Computed values

formula	space group	functional	volume-normalised absorption cross-section of a small spherical particle in water over 400–700 nm [μm²/μm³]	volume-normalised absorption cross-section of a small spherical particle in water over 700–1350 nm [μm²/μm³]
TaNbZn2	P4/mmm	DFT (r2SCAN)	12	6.1
LaRhAs	P-6m2	DFT (r2SCAN)	22	5.2
Rh2AuSi4	R-3m	DFT (r2SCAN)	18	7.7
CuAu3Zn8	Fmmm	DFT (r2SCAN)	18	2.0
Mg2Au4AlSn	R-3m	DFT (r2SCAN)	9.4	2.2
HfCu3	Pmmn	DFT (r2SCAN)	17	5.5
LiSr2InGe2	Pnma	DFT (r2SCAN)	10	1.8
YMg2Ga6	P6/mmm	DFT (r2SCAN)	9.8	3.2
Pt2As	P63/mmc	DFT (r2SCAN)	15	3.4
SrAu4	C2/m	DFT (r2SCAN)	27	7.3
NaLuCu2P2	P-3m1	DFT (r2SCAN)	13	1.3
AuTi4N3	P63/mmc	DFT (r2SCAN)	23	3.8